According to r²SCAN+rVV10, Tl₂CeU₂Se₆ (C2/m, No. 12) has a N(EF) with SOC of 0.17 per eV per atom.

At the r2SCAN level, BaAu₃Zn₂ (Cmcm, No. 63) shows a colour parameter L* of 83, a CIELAB a* of -2, a colour coordinate b* of 7 and a metric chroma C*ab of 7.

According to r2SCAN, ZrCuZn (P-62m) has an ε′(633 nm) of -0.72 and an ε2 at 633 nm of 30.

According to r2SCAN, AgPd₃Se₆ (P2₁/m, No. 11) has an Ag-site Vzz of -6.44 ×10²¹ V/m² and an EFG asymmetry parameter η at the Ag site of 0.27.

At the r2SCAN level, KSi2P3 (C2/c) shows a C46 of 0.0 GPa.

According to r2SCAN, Sc₄SnGeC₂ (P6̄m2, No. 187) has a reflectance at 450 nm of 45 %, a reflectance at 550 nm of 55 %, a reflectance at 633 nm of 57 % and a reflectance at 650 nm of 56 %.

According to r²SCAN+rVV10, RbEuS₂ (R3̄m, No. 166) has an absorption cross section per particle volume (C_abs/V) for a small sphere immersed in water, 400 to 700 nm of 5.5 μm²/μm³ and an absorption cross section per particle volume (C_abs/V) for a small sphere immersed in water, 700 to 1350 nm of 5.7 μm²/μm³.

According to r2SCAN, Ba6RhPdAu (P-31c) has an occupation n_5p per Ba atom of 6.0, an occupied Ba 5p band center relative to the Fermi level of -14.17 eV, an occupation n_4d per Rh atom of 9.1, an occupied Rh 4d band center relative to the Fermi level of -1.73 eV, an occupation n_4d per Pd atom of 9.7 and an occupied Pd 4d band center relative to the Fermi level of -2.82 eV.

According to r2SCAN, Sc₃As (Pnma, No. 62) has a bulk resistivity times mean free path along the axis where the product is largest of 95.3 ×10⁻¹⁶ Ω m².

According to r2SCAN, CaMgIn (Pnma, No. 62) (remark: metallic, and in good metals electrons carry most of the heat) has a ratio of bulk modulus to shear modulus of 1.97, a speed of longitudinal sound waves of 4.17 km/s, a vt of 2.29 km/s, an average speed of sound of 2.55 km/s, a θD of 252 K and a minimum lattice thermal conductivity of 0.53 W/mK.

At the r2SCAN level, Ni₄Cu₃Ge (Pmma, No. 51) shows an occupation n_4p per Ge atom of 3.2 and an occupied Ge 4p band center relative to the Fermi level of -4.83 eV.

According to r²SCAN+rVV10, C10H13ClN2O3S (P21) has an average electron effective mass of 5.70 m0.

At the r²SCAN+rVV10 level, Re2OF8 (C2/m) shows an average electron effective mass of 16.00 m0.

According to r2SCAN, Ca₃ScZn₄ (P4/mmm, No. 123) (remark: metallic, and in good metals electrons carry most of the heat) has a ratio of bulk modulus to shear modulus of 1.44, a speed of longitudinal sound waves of 4.69 km/s, a vt of 2.82 km/s, an average speed of sound of 3.12 km/s, a θD of 328 K and a minimum lattice thermal conductivity of 0.72 W/mK.

At the r2SCAN level, CaCO3 (P-1) shows a modulus of rigidity (G) of 29.5 GPa, a Young's modulus of 76.7 GPa, a Poisson's ratio σ of 0.30, a mass density of 2.77 g/cm³, a bulk modulus B of 55.1 GPa and a universal anisotropic index of 4.0. Experiment gives CaCO3 (R-3c) a Young's modulus of 88.3 GPa (polycrystal, compacted powder, extrapolated to zero porosity, four-point beam bending). Experiment gives CaCO3 (calcite, R-3c) a shear modulus of 32 GPa, a Poisson's ratio of 0.32 (isotropic polycrystal average) and a bulk modulus of 73.3 GPa (298 K). Experiment gives CaCO3 (trigonal (marble), R-3c) a density of 2.71 g/cm³.

According to r²SCAN+rVV10, TbErCl₆ (C2, No. 5) has a mean atomic volume of 29.6 Å³/atom.